Simulation summary

When ZrI4 adsorbate on the (101) surface of α-cristobalite SiO2 with a single silanol coverage of 4.9 per nm² (coverage 0.61 per nm², intact) is calculated with r2SCAN+rVV10 (remark: this method missed its lab check), the ΔE_ads (negative means binding) is -1.04 eV.

We ran ωB97M-V//r2SCAN+rVV10 on SiMe3(NMe2) adsorbed on Si(100)-(2×1), with one H on each dimer atom (coverage 0.85 per nm², intact) (remark: not checked against measurements) and found that its ΔE_ads (negative means binding) is -0.53 eV.

We ran HSE06-D3//r2SCAN+rVV10 on TiCl4 adsorbed on hydroxylated m-HfO2(-111), 2.3 terminal + 2.3 bridging OH nm⁻² (coverage 0.76 per nm², intact) (remark: not checked against measurements; a bond of the surface opens) and found that its ΔE_ads (negative means binding) is -2.73 eV.

We ran rev-vdW-DF2 on SiMe3(OH) adsorbed on Ru(0001), with a quarter layer of O in hcp hollows (2×2) (coverage 0.99 per nm², intact) (remark: not checked against measurements) and found that its ΔE_ads (negative means binding) is -1.13 eV.

We ran r2SCAN+rVV10 on CH4 precursor or reactant on an unpassivated α-Al2O3(0001) surface (coverage 0.73 per nm², intact) and found that its ΔE_ads (negative means binding) is -0.38 eV.